compound	symmetry	case	method	remark	result
NiAl	Pm-3m	Sc migration by the vacancy mechanism, on Al's site, paired with a vacancy of Al	RPBE on r2SCAN geometries	not checked against measurements; in the lowest pair an atom of Ni has filled the Al vacancy and left its own site empty	vacancy–solute binding energy, positive for attraction 0.31 eV
zinc-doped Hf₀.₅Zr₀.₅O₂ in the polar Pca2_1 phase, Zn on 3.12% of cation sites with compensating V_O on 1.56% of O sites	-	(111) thin film, in-plane biaxial strain +2%, one Zr₁₆Hf₁₅ZnO₆₃ quasirandom supercell, homogeneous ferroelectric switching along the polar/spacer layer-exchange path	HSE06 on r2SCAN+rVV10 geometries	another path to the same state is lower	calculated energy band gap (at the transition state) 5.26 eV
amorphous 10:1:1 indium-gallium-zinc oxide	-	O atom (bonded to 3 In; 3.72 Å from the defect) at interstitial H (charge +1; as a hydroxyl; nearest metals In at 2.8 Å, In at 2.9 Å, In at 2.9 Å, In at 3.0 Å and In at 3.0 Å)	LAK on r2SCAN geometries	such values missed their lab check; a learned potential made the glass; includes a lasting rearrangement of the glass	C_Q (e²qQ/h) of ¹⁷O 4.50 MHz
beta-Ga2O3	C2/m	Fe on Ga's site next to Mg on Ga's site, charge +1, spin 3/2, on the Ga site with 6 O at a mean 2.00 Å and the Ga site with 6 O at a mean 2.00 Å, about C1 symmetry, nucleus: O with 1 Fe at 1.91 Å, 2 Ga at 1.91 to 2.07 Å and 1 Mg at 2.20 Å, 1.91 Å from the atom with the most spin	r2SCAN on HSE06 geometries	the ground state is unsure	nuclear quadrupole coupling constant of ¹⁷O -5.61 MHz; net spin within the atom's Voronoi cell 0.022 electrons
Mo atom inserted into amorphous Zn₂SiO₄	-	mean of per-cell minimum-energy sites	PBEsol on r2SCAN geometries	not checked against measurements; a learned potential made the glass; charge or spin leaves the guest in some cells; an electronic state is unsure; this method may prefer other sites; inside a band	(0/+1) thermodynamic transition level above the valence band edge 2.40 eV
Ru substituting for Ti at the coincidence interface of C54 TiSi2(001) with Ti-terminated TiN(111)	-	one solute atom per 1.38 nm², matched at 7:19 surface cells, rotated by 4.2°, TiN strained by -3.1% and -3.6%, with a the shortest axis and c the longest	r2SCAN	this method missed its lab check; an idealized interface, with no sites tried inside the TiN; may not be fully relaxed; the host has moments that may be an artifact; the interface was relaxed in a higher electronic state; the conductor would break within itself first	solute-induced change in the work of separation per solute atom in the Rice-Wang model, solute on the TiSi₂ side after fracture (negative = embrittling) 0.10 eV; segregation-induced change in W_sep per unit area (solute staying on the TiSi₂ fracture surface) 0.01 J/m²
diamond cubic Si	Fd-3m	Ga on Si's site next to interstitial Ni, net spin 1 μB at charge 0 and 0 μB at charge -1	HSE06 + one-dimensional multiphonon theory	other routes probably dominate; depends on where the coupling is taken; such values missed their lab check badly, and real capture can be far faster	direct multiphonon electron capture cross-section at room temperature, charge state 0 1.4e-20 cm²; direct multiphonon electron capture cross-section at 150 K, charge state 0 1.1e-22 cm²; direct multiphonon electron capture cross-section at 450 K, charge state 0 1.9e-19 cm²; electron capture coefficient Cn at room temperature by direct multiphonon capture, initial charge state 0 2.9e-13 cm³/s; activation energy of the electron capture cross-section near 300 K, charge state 0 0.18 eV
gaseous Zr(OMe)3(OSiMe3)⁻	-	doublet, anion of: trimethoxo(trimethylsiloxo)zirconium	ωB97X-D3(BJ)	the ion is at best metastable	energy of zero-point vibrations 6.466 eV